Computed values

At the transition-state theory on r2SCAN+rVV10 level, the reaction [C2H3O2]* + HfI4 → I* + [C2H3O2]HfI3* at a full inhibitor layer of acetic acid (bound by AcOH → C2H3O2* + ½ H2; 6.7 per nm²) on bare (111) face of copper (10 Pa gas pressure, 1.48 nm² cell) (remark: not checked against measurements; from a constrained structure, not a true saddle; the top may be a constrained point on the way into the layer; with estimated vibrations) shows a log10 of the pre-exponential factor for the reaction from the adsorbed state in s⁻¹ at 250 °C of 12.7, a log10(k/s⁻¹) from the adsorbed state at 250 °C of 10.8 and a log10 of the reactive sticking coefficient at 250 °C of -3.8.
At the HSE06-D3(BJ)//r2SCAN+rVV10 level, the reaction Ge-H* + MoOCl4 → Ge-(MoOCl4·H)* on Si0.5Ge0.5(100), with OH on each dimer's Si and H on its Ge, on alternate sides of the row (1.22 nm² cell) (remark: not checked against measurements; one random arrangement of the alloy) shows a reaction energy to the adsorbed products, relative to the separated reactants of -0.92 eV.
According to optB88-vdW//r2SCAN+rVV10, methoxo(methyl)bis(methylcyclopentadienyl)hafnium adsorbed on TiN(111) covered by a complete O layer continuing the N sublattice, with H on one third of the O atoms (simulation cell cross-section 1.62 nm²) (remark: not checked against measurements) has a molecular adsorption energy (negative if bound) of -1.40 eV.
At the transition-state theory on rev-vdW-DF2//r2SCAN+rVV10 level, H2 adsorbed on Mo(cht)(CO)3-dosed a-Ta2O5, 4.7 OH/nm², i.e. Mo(cht)(CO)3 → Mo(cht)(CO)2* + CO (10 Pa gas pressure, 1.27 nm² cell) (remark: not checked against measurements; one patch of a glass that a learned potential made; the slab has a lower form) shows a base-10 logarithm of the equilibrium fractional coverage of the intact adsorbate at 250 °C, without reactions of -8.9.
According to r2SCAN+rVV10, dicarbonyl(cyclopentadienyl)(ethyl)ruthenium adsorbed on wurtzite CoO(0001) with 5.7 bridging OH per nm² (a model of native cobalt oxide) (simulation cell cross-section 1.40 nm²) (remark: not checked against measurements) has a molecular adsorption energy (negative if bound) of -0.87 eV.
At the r2SCAN+rVV10 level, the reaction O-[C4H12NSi]* + HfCl4 → O-HfCl3* + [C4H12NSi]Cl at a full inhibitor layer of bis(dimethylamino)dimethylsilane (bound by SiMe2(NMe2)2 + H* → SiC4H12N* + C2H7N; 2.0 per nm²), less one molecule per cell, on a-MoO3 surface (4.1 OH nm⁻²) representing the native oxide of molybdenum (simulation cell cross-section 1.46 nm²) (remark: not checked against measurements; a surface atom is drawn up, over an unknown barrier; one patch of a glass that a learned potential made; the reference layer relaxed to a lower form) shows a reaction energy to the adsorbed products, relative to the separated reactants of -0.82 eV and a reaction energy from the separated reactants to the separated products of -0.26 eV.
According to optB88-vdW//r2SCAN+rVV10, bis(ethylcyclopentadienyl)ruthenium adsorbed on a full inhibitor layer of 1-hexene (bound by BuCHCH2 → C6H11* + ½ H2; 4.4 per nm²), less one molecule per cell, on bare (0001) face of ruthenium (simulation cell cross-section 1.57 nm²) (remark: not checked against measurements) has a molecular adsorption energy (negative if bound) of -1.28 eV.
According to rev-vdW-DF2//r2SCAN+rVV10, the reaction Ru(dmbd)(CO)3 → Ru(dmbd)(CO)2* + CO* (Ru(dmbd)(CO)3 = tricarbonyl(2,3-dimethylbutadiene)ruthenium) on bare cubic TaN(100), distorted (1.54 nm² cell) (remark: r2SCAN+rVV10 missed its lab check on barriers; a lower path may exist; a structure isn't fully relaxed; an unconfirmed saddle; includes a rearrangement of the surface; its electronic state is in doubt; the adsorbed molecule has a nearly broken bond; the ideal slab's distortion is peculiar to this cell) has an activation energy E_a referenced to the adsorbed state of 0.66 eV.
According to transition-state theory on rev-vdW-DF2//r2SCAN+rVV10, bis(ethylcyclopentadienyl)ruthenium adsorbed on a full inhibitor layer of (dimethylamino)dimethyl(3,3,3-trifluoropropyl)silane (bound by SiMe2(C2H4CF3)(NMe2) + H* → SiC5H10F3* + C2H7N; 2.1 per nm²), less one molecule per cell, on amorphous SiO2 with 4.1 OH/nm² (simulation cell cross-section 1.45 nm²) (remark: not checked against measurements; one patch of a glass that a learned potential made; the slab has a lower form; with estimated vibrations) has an Arrhenius parameter E_a of molecular desorption at 250 °C of 0.93 eV, a base-10 logarithm of the rate constant for desorption of the intact molecule in s⁻¹ at 150 °C of 7.2, a base-10 logarithm of the rate constant for desorption of the intact molecule in s⁻¹ at 250 °C of 9.3 and a base-10 logarithm of the rate constant for desorption of the intact molecule in s⁻¹ at 350 °C of 10.7.
According to rev-vdW-DF2//r2SCAN+rVV10, the reaction MoOCl4 → MoOCl3* + Cl* on Ge(100)-(2×1), with one H on each dimer atom (1.28 nm² cell) (remark: r2SCAN+rVV10 missed its lab check on barriers; an electron probably moves on adsorption; the saddle may be that of another motion) has an activation energy E_a referenced to the adsorbed state of 0.87 eV.
According to transition-state theory on ωB97M-V//r2SCAN+rVV10, trimethylindium adsorbed on a full inhibitor layer of (dimethylamino)trimethylsilane (bound by SiMe3(NMe2) + H* → SiC3H9* + C2H7N; 2.7 per nm²) on amorphous Al2O3 with 7.2 OH/nm² (simulation cell cross-section 1.11 nm²) (remark: not checked against measurements; one patch of a glass that a learned potential made; the slab has a lower form; with estimated vibrations) has an Arrhenius parameter E_a of molecular desorption at 250 °C of 0.60 eV, a base-10 logarithm of the rate constant for desorption of the intact molecule in s⁻¹ at 150 °C of 9.2, a base-10 logarithm of the rate constant for desorption of the intact molecule in s⁻¹ at 250 °C of 10.6 and a base-10 logarithm of the rate constant for desorption of the intact molecule in s⁻¹ at 350 °C of 11.5.
According to transition-state theory on rev-vdW-DF2//r2SCAN+rVV10, the reaction Hf(NMe2)4 → HfC8H24N4(H)* (in which the surface's O-H bond parts, with what it took from the surface in brackets; Hf(NMe2)4 = tetrakis(dimethylamido)hafnium) at a full inhibitor layer of isopropanol (bound by iPrOH + OH* → C3H7O* + H2O; 5.0 per nm²), less one molecule per cell, on amorphous HfO2 with 6.7 OH/nm² (10 Pa gas pressure, 1.19 nm² cell) (remark: not checked against measurements; one patch of a glass that a learned potential made; with estimated vibrations) has an activation energy of the reaction from the adsorbed state, from the local Arrhenius slope at 250 °C of 1.10 eV, a log10(k/s⁻¹) from the adsorbed state at 250 °C of -0.7 and a log10 of forward reaction events per site per second at 250 °C, disregarding the reverse reaction of -13.1.
According to transition-state theory on ωB97M-V//r2SCAN+rVV10, the reaction Ru(chd)(CO)2* + H2 → RuH(CO)2(chd·H)* on hydroxylated monoclinic ZrO2(-111), with 4.5 bridging OH per nm², carrying the product of Ru(chd)(CO)3 → Ru(chd)(CO)2* + CO (10 Pa gas pressure, 1.33 nm² cell) (remark: not checked against measurements; other bonds change too; the adsorbed and transition states count from slightly different forms of the surface; the reference surface relaxed to a lower form; the saddle may be that of another motion; with estimated vibrations) has a log10(k/s⁻¹) from the adsorbed state at 250 °C of 4.7.
According to r2SCAN+rVV10, (cyclopentadienyl)tris(dimethylamido)zirconium adsorbed on a full inhibitor layer of butanethiol (bound by BuSH → C4H9S* + ½ H2; 6.1 per nm²), less one molecule per cell, on bare (110) face of tungsten (simulation cell cross-section 1.48 nm²) (remark: the reference layer relaxed to a lower form) has a shortest C–H distance between the molecule and an inhibitor (C in the molecule, H in the inhibitor) of 2.66 Å, a height of the precursor's Zr relative to the undisturbed layer's topmost non-H atom of 3.4 Å and a total Bader charge of the adsorbed molecule of 0.01 e.
At the r2SCAN+rVV10 level, the reaction MoCl5 → MoCl4(Cl)* + Cl* (in which the surface's Si-Cl bond parts, with what it took from the surface in brackets) on β-Si3N4(0001) surface with 6.0 Cl atoms and 6.0 NH groups per nm² (simulation cell cross-section 1.50 nm²) shows a d_TS(Cl–Si) of the bond formed in the reaction of 2.72 Å, a d_TS(Si–Cl) of the bond cleaved in the reaction of 2.94 Å, a lower bound on the imaginary frequency along the reaction coordinate at the transition state of 122 cm-1 and a zero-point correction to the TS energy referenced to the separated reactants of 0.01 eV.
At the transition-state theory on r2SCAN+rVV10 level, bis(ethylcyclopentadienyl)ruthenium adsorbed on a full inhibitor layer of aniline (bound by aniline + OH* → C6H6N* + H2O; 4.9 per nm²), less one molecule per cell, on hydroxylated (0001) face of hexagonal wurtzite ZnO with OH in bridging positions at 5.6 groups per nm² (10 Pa gas pressure, 1.44 nm² cell) (remark: not checked against measurements; the polar slab has an unscreened field; with estimated vibrations) shows a base-10 logarithm of the equilibrium fractional coverage of the intact adsorbate at 250 °C, without reactions of -8.2.